compound; case; theory; remark; quadrupole coupling C_Q of ¹⁷O [MHz]; field-gradient asymmetry η
amorphous InGaZnO4; "O atom (bonded to 2 Ga and 1 Zn; 3.26 Å from the defect) at an O vacancy (charge 0; the missing O was bonded to 1 In and 2 Zn; nearest metals Zn at 1.9 Å, In at 1.9 Å, Zn at 2.3 Å, Ga at 2.8 Å and Ga at 3.0 Å)"; r²SCAN; "such values missed their lab check; a learned potential made the glass"; 6.23; 0.16